First-principles data

MS-PBEl gives a Hf_Ga center (2-fold site) in iron trigallide in P4₂/mnm (1 in 24) a calculated HOMO-LUMO gap of 0.000 eV.
GGA-PBEsol predicts that intermetallic YScPd₂ in Fm-3m has a formation energy per atom of -0.85 eV atom⁻¹.
HSE06 predicts that the (110) surface of Ag1 Bi3 Br2 O4 in Amm2 (7.8 Å film) has an electron affinity χ of 3.03 eV.
GGA-PBEsol gives a neutral Va_O center (site 1 of 2) in platinum nickel silver oxide (PtNi₂Ag₃O₆) in C2/m (36-atom cell) a near-Fermi-level density of states (DOS, window half-width ≈ 0.4 eV) of 0.361 states/eV per atom, a spin polarisation in the vicinity of the Fermi level of 47.23 %, a cell spin magnetic moment of 8.783 Bohr magnetons and a max. atomic spin moment ms of 1.238 Bohr magnetons.
r²SCAN gives the (110) surface of H3 Na1 O3 Zn1 in P4₂bc (7.6 Å film) a surface energy per unit area of 0.73 J/m2.
BEEF-vdW gives the (10-10) surface of intermetallic Ti₅Co in P6₃/mmc (4.7 Å film) a work function φ of 3.93 eV.
GAM gives the (0001) surface of intermetallic MnPt₃ in P6₃/mmc (6.7 Å film) a near-Fermi-level density of states (DOS, window half-width ≈ 0.2 eV) of 0.935 states/eV per atom and a max. atomic spin moment ms of 4.223 Bohr magnetons.
r²SCAN predicts that mercury zinc oxide (Hg₂ZnO₃) in Cmc2₁ has an a-axis length of 10.63 Å, a length of lattice vector b of 6.262 Å and a c of 5.545 Å.
LDA predicts that Sn substituting for In in Au3Ag7In2 in P2/m (1 in 4) (remark: doubtful: it includes the strain energy of another functional's geometry) has a substitution energy E_sub of 0.01 eV.
r²SCAN gives the (110) surface of scandium hafnium phosphide (ScHfP₂) in I4₁/amd (3.7 Å film) (remark: doubtful) a near-Fermi-level density of states (DOS, window half-width ≈ 0.2 eV) of 0.484 states/eV per atom.
r²SCAN gives Cu1 Fr1 Li2 Na2 P2 in C2/m a formation energy per atom of -0.47 eV atom⁻¹.
HSE06 predicts that the (100) surface of intermetallic Ti₂Ni₂CuAl₅ in P4/mbm (17.4 Å film) has a work function φ of 4.42 eV.
r²SCAN+SOC predicts that a Si_Ga center in intermetallic ScAuGa in P-6m2 (1 in 12) (remark: doubtful) has a near-Fermi-level density of states (DOS, window half-width ≈ 0.4 eV) of 0.446 states/eV per atom.
GGA-PBEsol predicts that niobium molybdenum chromium nitride (Nb₃Mo₂CrN₆) in C2/m (remark: not the ground state; doubtful) has a near-Fermi-level density of states (DOS, window half-width ≈ 0.4 eV) of 0.454 states/eV per atom.
HSE06 gives the (110) surface of tantalum mononitride in I4₁md (13.3 Å film) a calculated direct band gap of 1.008 eV.
GGA-PBEsol gives the (010) surface of barium scandium copper selenide (BaScCuSe₃) in P2₁/m (6.0 Å film) a surface energy per unit area of 0.72 J/m2.